When Na4PuMo4O16 (I41/a) is calculated with r²SCAN+U, the site moments (Pu) is 3.61 μB.
When KLiPuBr5 (C2/c, #15) is calculated with r²SCAN+U, the electrons per atom (filled shells, K 3p) is 6.0, the band centre from the valence band top (filled shells, K 3p) is -12.77 eV, the electrons per atom (filled shells, Pu 6d) is 1.8, the electrons per atom (filled shells, Pu 5f) is 5.2, the band centre from the valence band top (filled shells, Pu 5f) is -0.58 eV and the electrons per atom (filled shells, Br 4p) is 5.5.